Calculated properties

BiVC₂ (P3m1, trigonal), ultrathin sheet, N = 2 layers by PBE+D3(BJ) → mean distance to the closest neighbouring atom 2.101 angstrom, thickness d from the bottommost to the topmost atom 20.46 angstrom, average interlayer distance d 11.84 angstrom